r2SCAN meta-GGA gives the Pd interstitial in diamond cubic Si [Fd$\bar{3}$m] (uncharged) (remark: rough, as an atom is too loosely held to be harmonic) a diagonal element of the isotropic on-site force-constant matrix of Pd of 3.2 eV/Å².